Cs2SnBiAs (Pbam); HSE06 hybrid DFT; calculated band gap Eg 1.1 eV
BaZr(AsO4)2 (C2/m); r2SCAN meta-GGA; calculated band gap Eg 4.5 eV
AlSbO3 (R-3); r²SCAN+D4; calculated band gap Eg 3.2 eV
Ga2As2Te5 (P-3m1); r²SCAN+rVV10; calculated band gap Eg 0.4 eV
CuSn3S8 (P-3m1); DFT (PBEsol); calculated band gap Eg 0.0 eV
ordered In0.25Ga0.25Al0.5Sb (R3m), start: r²SCAN; GW (G0W0@r²SCAN); calculated band gap Eg 0.8 eV
Li2PbBi (I4/mmm), no spin; r²SCAN+rVV10; calculated band gap Eg 0.0 eV
Cs2Ni3Se4 (Fmmm); HSE06 hybrid DFT; calculated band gap Eg 2.0 eV
BaBi2O4 (C2/m); r2SCAN meta-GGA; calculated band gap Eg 3.1 eV
Li2PNS2 (Cmc21); HSE06 hybrid DFT; calculated band gap Eg 4.0 eV
LiPbSCl (P4/mmm); HSE06 hybrid DFT; calculated band gap Eg 1.2 eV
Li2MgF4 (Cmmm); HSE06 hybrid DFT; calculated band gap Eg 10.0 eV
Ge3(PO4)Cl3 (R3); HSE06 hybrid DFT; calculated band gap Eg 4.8 eV
CaMgAl (P-62m); r2SCAN meta-GGA; calculated band gap Eg 0.0 eV
SrScTl2 (Fm-3m); r2SCAN meta-GGA; calculated band gap Eg 0.0 eV
TlInI2 (Amm2); r²SCAN+rVV10; calculated band gap Eg 1.8 eV